DFT results

formula  system  theory  remark  result
ZnO (P63mc) with Ce on 2.78% of the Zn sites (1.2×10²¹ cm⁻³)  periodic array of neutral dopants, at the undoped r2SCAN lattice, site symmetry m, no spin-orbit coupling  TASK on r2SCAN geometries  not checked against measurements; another form is close in energy, and other methods may prefer it  E$_F$ relative to the CB edge (undoped host, equal number of excess electrons, jellium countercharge) 1.150 eV
crystalline BP (F-43m) containing 6.25 Se_P impurities per hundred P sites (2.7×10²¹ cm⁻³)  neutral dopants in a periodic supercell, undoped r2SCAN lattice parameters, without SOC  LAK on r2SCAN geometries  not checked against measurements  Fermi energy E$_F$ above the conduction-band minimum (CBM) 0.441 eV
heavily doped ZnSe (F-43m) with 3.12% substitution of Se by I ([I] = 6.9×10²⁰ cm⁻³)  neutral dopants in a periodic supercell, undoped r2SCAN lattice parameters, without SOC  TASK on r2SCAN geometries  not checked against measurements; the sampled k-points may miss some valleys  E$_F$ relative to the CB edge (undoped host, equal number of excess electrons, jellium countercharge) 1.044 eV
CdS:Br (wurtzite, P63mc) with Br_S on 6.25% of the S sublattice, 1.2×10²¹ cm⁻³  ordered doping with neutral centers, lattice parameters constrained to undoped r2SCAN+rVV10 values, excluding spin-orbit coupling  TASK on r2SCAN geometries  not checked against measurements  Fermi energy E$_F$ above the conduction-band minimum (CBM) 1.191 eV
GaAlAs$_2$ (space group P-4m2) in which Si replaces 6.25% of the Ga atoms (6.8×10²⁰ cm⁻³)  long-range-ordered alloy, regularly spaced neutral dopants, constrained to the pristine r2SCAN cell, no SO coupling  LAK on r2SCAN geometries  not checked against measurements  electron Fermi energy (E$_F$ − E$_c$) from the unperturbed host band structure at the same carrier concentration 0.391 eV; rigid-band DOS at E$_F$ of the host at the same n-type carrier concentration 5.3e+21 per eV per cm³
heavily doped InSb (F-43m) with 1.56% substitution of In by Si ([Si] = 2.3×10²⁰ cm⁻³)  ordered doping with neutral centers, lattice parameters constrained to undoped r2SCAN+rVV10 values, excluding spin-orbit coupling  TASK on r2SCAN geometries  not checked against measurements; the sampled k-points may miss some valleys  Fermi energy E$_F$ above the conduction-band minimum (CBM) 0.931 eV
Bi-substituted 4H-SiC (P63mc, dopant concentration 7.6×10²⁰ cm⁻³, 1.56% of C positions)  periodic neutral impurity centers of 3m symmetry, hexagonal site with a first shell of 4 Si, pristine r2SCAN lattice vectors, non-SOC calculation  r²SCAN  not checked against measurements; another form is close in energy, and other methods may prefer it; the Fermi level is uncertain  Fermi energy E$_F$ above the conduction-band minimum (CBM) 0.294 eV
GaAlAs$_2$ (space group P-4m2) in which Si replaces 3.12% of the Ga atoms (3.4×10²⁰ cm⁻³)  long-range-ordered alloy, regularly spaced neutral dopants, constrained to the pristine r2SCAN cell, no SO coupling  r²SCAN  not checked against measurements; the sampled k-points may miss some valleys  E$_F$ relative to the CB edge (undoped host, equal number of excess electrons, jellium countercharge) 0.355 eV
SrTiO$_3$ in the cubic Pm-3m structure with 1.23% of the O atoms replaced by H (6.2×10²⁰ cm⁻³)  neutral dopants in a periodic supercell, undoped r2SCAN lattice parameters, without SOC  r²SCAN  not checked against measurements  electron Fermi energy (E$_F$ − E$_c$) from the unperturbed host band structure at the same carrier concentration 0.112 eV; rigid-band DOS at E$_F$ of the host at the same n-type carrier concentration 9.3e+21 per eV per cm³
P-3m1 HfS$_2$ doped with 3.1×10^20 cm^-3 Cl on S sites (1.04% substitution)  layered bulk, neutral dopants in a periodic supercell, undoped r2SCAN+rVV10 lattice parameters, without SOC  LAK on r2SCAN+rVV10 geometries  not checked against measurements  E$_F$ relative to the CB edge (undoped host, equal number of excess electrons, jellium countercharge) 0.072 eV
MgZnO2 (Pmc21) with Hf on 6.25% of the Mg sites (1.3×10²¹ cm⁻³)  ordered alloy, periodic array of neutral dopants, at the undoped r2SCAN lattice, no spin-orbit coupling  LAK on r2SCAN geometries  not checked against measurements  electron Fermi energy (E$_F$ − E$_c$) from the unperturbed host band structure at the same carrier concentration 1.553 eV; rigid-band DOS at E$_F$ of the host at the same n-type carrier concentration 3.4e+21 per eV per cm³
InGaZnO4 (R3m) with Br on 2.78% of the O sites (1.4×10²¹ cm⁻³)  crystal with Ga and Zn in separate layers, periodic array of neutral dopants, site beside 1 Ga and 3 Zn, at the undoped r2SCAN lattice, site symmetry m, no spin-orbit coupling  TASK on r2SCAN geometries  not checked against measurements  electron Fermi energy (E$_F$ − E$_c$) from the unperturbed host band structure at the same carrier concentration 1.249 eV; rigid-band DOS at E$_F$ of the host at the same n-type carrier concentration 2.1e+21 per eV per cm³
In:CdS in the wurtzite (P6₃mc) structure at [In] = 5.5×10²⁰ cm⁻³, i.e. 2.78% of the Cd sites  ordered doping with neutral centers, lattice parameters constrained to undoped r2SCAN+rVV10 values, excluding spin-orbit coupling  TASK on r2SCAN geometries  not checked against measurements  E$_F$ relative to the CB edge (undoped host, equal number of excess electrons, jellium countercharge) 0.829 eV
MgZnO$_2$:W (Pmc2₁, No. 26) with W substituting for 3.12% of the Mg (6.6×10²⁰ cm⁻³)  chemically ordered alloy, neutral supercell dopants, host r2SCAN lattice constants, m site symmetry, SOC neglected  r²SCAN  not checked against measurements; another form is close in energy, and other methods may prefer it  E$_F$ relative to the CB edge (undoped host, equal number of excess electrons, jellium countercharge) 0.754 eV
Ta-doped β-Ga$_2$O$_3$ (C2/m, 2.5% of Ga sites substituted, 9.5×10²⁰ cm⁻³)  neutral impurity under periodic boundary conditions, site surrounded by 6 O, site-symmetry group m (C$_s$), cell held at the undoped r2SCAN lattice, without spin-orbit coupling  LAK on r2SCAN geometries  not checked against measurements  Fermi energy E$_F$ above the conduction-band minimum (CBM) 1.062 eV
InGaZnO4 (R3m) with Ce on 11.1% of the In sites (1.4×10²¹ cm⁻³)  crystal with Ga and Zn in separate layers, periodic array of neutral dopants, at the undoped r2SCAN lattice, no spin-orbit coupling  r²SCAN  not checked against measurements; dopant states pin the Fermi level, so the carrier count is an estimate  Fermi energy E$_F$ above the conduction-band minimum (CBM) 0.729 eV